{"compound": "Si(111), with one H on each top Si atom", "system": "etch step H2O2(g) → H2O (near the surface, with no covalent bond to it) + O (on a further Si), with the surface's Si-Si parted, and Si-H formed (the first reaction of H2O2 near the Si-Si back bond of (*Si)3Si(OH)), 1.15 nm² cell", "method": "r2SCAN+rVV10", "ZPE correction to the activation energy from the adsorbed state [eV]": -0.09, "change in zero-point energy from the separated reactants to the transition state [eV]": -0.02, "zero-point vibrational energy (ZPVE) correction to the pre-reaction adsorption energy [eV]": 0.08, "ΔZPE_rxn (separated reactants → product) [eV]": 0.04}
{"compound": "α-cristobalite SiO2(101) with 4.9 single silanols per nm²", "system": "reaction La-O-H* + AlMe3 → La-O-AlMe2* + CH4 (next cycle's ligand exchange; following O-H* + LaCp3 → O-La(C5H5)2* + CpH and then O-La(C5H5)2* + H2O → O-La(C5H5)(OH)* + CpH and then O-La(C5H5)(OH)* + H2O → O-La(OH)2* + CpH; the grafted La is bonded to two O and two OH of the surface), 1.63 nm² cell", "method": "r2SCAN+rVV10", "remark": "the starting surface has a lower form", "zero-point energy correction to the activation barrier from the adsorbed state [eV]": -0.12, "ZPE(TS) − ZPE(separated reactants) [eV]": 0.00, "ΔZPE of adsorption prior to reaction [eV]": 0.12, "ΔZPVE from isolated reactants to isolated products [eV]": 0.07}
{"compound": "otherwise H-covered Ge(110)", "system": "reaction GeH3SiH3(g) → GeH2SiH3* + H* (dissociative adsorption) at two bonded surface atoms (bare Ge and bare Ge), 1.36 nm² cell", "method": "r2SCAN+rVV10", "zero-point energy correction to the activation energy from the adsorbed state [eV]": -0.03, "ZPE correction to the apparent activation barrier, measured from the separated reactants [eV]": -0.02, "zero-point vibrational energy (ZPVE) correction to the adsorption energy of the reactant before it reacts [eV]": 0.01, "change in zero-point energy from the separated reactants to the product [eV]": 0.04}